## cubic diamond (carbon), -3% biaxial strain in the (110) plane
HSEsol results
calculated smallest valence-to-conduction band gap at the same k-point: 6.527 eV
expt.: unstrained C (diamond, Fd-3m): smallest direct gap = 7.2 eV (298 K)